DFT results

We ran r²SCAN on Hf₂Rh₃Ga (space group P3̄m1) and found that its Hf 5d electron count per atom (filled states) is 2.8, its centre of gravity of the occupied Hf 5d states with respect to the Fermi energy is -3.61 eV, its Rh 4d electron count per atom (filled states) is 8.3, its centre of gravity of the occupied Rh 4d states with respect to the Fermi energy is -3.38 eV, its Ga 4s electron count per atom (filled states) is 1.1 and its centre of gravity of the occupied Ga 4s states with respect to the Fermi energy is -7.66 eV.
We ran r2SCAN+U+rVV10 on CsMnI₂Cl (space group P4/mmm) and found that its effective mass of holes in the a–b plane is 0.69 m_0 and its c-axis hole mass m_h,c is 11 m_0.
We ran r²SCAN on Zr3Cu2 (space group I4/mmm) and found that its V_zz(Cu) is 0.51 ×10²¹ V/m², its electric field gradient asymmetry η at the copper nucleus is 0.00, its unsigned quadrupole coupling constant (QCC) of Cu is 2.72 MHz and its highest NQR transition frequency for Cu is 1.36 MHz.
We ran r²SCAN on Ti₄WRh₃ (space group P4/mmm) and found that its hyperbolic window width is 0.00 eV and its average interband dielectric loss factor ε″ over the 800–2500 nm band is 42.
When LaYIrGa (space group Amm2) is calculated with r²SCAN, the hyperbolic window width is 0.00 eV and the average interband dielectric loss factor ε″ over the 800–2500 nm band is 32.
When Y₂PdSn (space group P2₁/m) is calculated with r²SCAN, the heat of formation is -0.9 eV atom⁻¹.
Experiment gives SnO (P4/nmm) a bulk modulus of 35 GPa. We ran r2SCAN+rVV10 on tin monoxide (space group Pbcm) and found that its incompressibility is 30 GPa.
When C₁₇H₁₅CdNO₆ (space group C2/c) is calculated with r2SCAN+rVV10, the conduction-band effective mass is 26.00 m_0.
We ran r²SCAN on Cs₄Ca₃F₁₀ (space group I4/mmm) and found that its energy spacing of the two uppermost valence bands is 0.00 eV.
We ran r2SCAN+rVV10 on 4H-niobium diselenide (space group P6̄m2) and found that its (ρλ)_max (worst transport axis) is 155 ×10⁻¹⁶ Ω m² and its charge-current spin polarization P_j is 6 %.
We ran r2SCAN+rVV10 on RbKPtS2 (space group Imm2) and found that its electron effective mass for density of states calculations is 3.2 m_0, its CB effective density of states at 300 K is 1.4e+20 cm⁻³, its ΔE to next CB is 1.98 eV, its hole eff. mass is 1.5 m_0, its effective hole mass for density of states calculations is 2.9 m_0 and its VB effective density of states at 300 K is 1.2e+20 cm⁻³.
When CaPt₂Al₉ (space group I4₁/amd) is calculated with r²SCAN, the DOS at the Fermi level (SOC included) is 0.30 per eV per atom and the cohesive energy including spin-orbit coupling is 4.26 eV atom⁻¹.
When indium oxyfluoride (space group P4₁2₁2) is calculated with r²SCAN, the shortest In–O distance is 2.06 angstrom and the shortest In–F distance is 2.23 angstrom.
We ran r²SCAN on Rh₆CuIn₅ (space group Cmmm) and found that its elastic constant C11 is 290 GPa, its elastic constant C12 is 99.7 GPa, its elastic constant C13 is 139 GPa, its elastic constant C22 is 287 GPa, its elastic constant C23 is 138 GPa and its elastic constant C33 is 248 GPa.
When Ca₂AsN₃ (space group Cmce) is calculated with r²SCAN, the energy spacing of the two uppermost valence bands is 0.21 eV.
When Ni₅As₄ (space group C2/m) is calculated with r²SCAN, the Ni 3d electron count per atom (filled states) is 8.8, the centre of gravity of the occupied Ni 3d states with respect to the Fermi energy is -2.29 eV, the As 4s electron count per atom (filled states) is 1.7, the centre of gravity of the occupied As 4s states with respect to the Fermi energy is -11.60 eV, the As 4p electron count per atom (filled states) is 3.6 and the centre of gravity of the occupied As 4p states with respect to the Fermi energy is -4.21 eV.
We ran r2SCAN+rVV10 on Sc₂SnSe₄ (space group C2/m) and found that its electron effective mass in a direction tilted 6 degrees from the a axis is 0.26 m_0, its electron effective mass along the b axis is 0.53 m_0 and its electron effective mass at 6° from the normal to the ab plane is 0.70 m_0.
When C15 TaCo₂ is calculated with r²SCAN, the ⟨q_Bader⟩(Ta) is 0.91 e and the ⟨q_Bader⟩(Co) is -0.45 e.
We ran r²SCAN on YZrZn₁₇ (space group R3m) and found that its DOS at the Fermi level is 0.18 per eV per atom.
We ran r2SCAN+rVV10 on Sn₅Se₅S (space group C2/m) and found that its elastic constant C44 is 14.9 GPa, its elastic constant C55 is 31.4 GPa, its elastic constant C66 is 13.8 GPa, its elastic constant C15 is -11.2 GPa, its elastic constant C25 is 0.0 GPa and its elastic constant C35 is 13.9 GPa.
When Be₄TeO₇ (space group F4̄3m) is calculated with r²SCAN, the incompressibility is 201 GPa.
We ran r²SCAN on B6C (space group R-3m) and found that its V_zz(C) is 10.4 ×10²¹ V/m² and its electric field gradient asymmetry η at the carbon nucleus is 0.00.
When titanium monotelluride (space group I4₁md) is calculated with r²SCAN, the reflectivity for light of wavelength 450 nm is 49 %, the reflectivity for light of wavelength 550 nm is 44 %, the reflectivity for light of wavelength 633 nm is 40 % and the reflectivity for light of wavelength 650 nm is 41 %.
When Ba₂FeO₃Br (space group P4/nmm) is calculated with r2SCAN+U+rVV10 shifted to the HSE06 gap, the optical absorption edge at 1 μm⁻¹ (direct transitions only) is 3.94 eV, the calculated absorption threshold measured from the band-gap energy is 0.11 eV, the optical absorption edge at 10 μm⁻¹ (direct transitions only) is 4.04 eV, the direct absorption coefficient at 589 nm is 0.00 per μm and the maximum theoretical PV efficiency for a 0.5-micrometer-thick absorber (direct absorption only) is 0.1 %.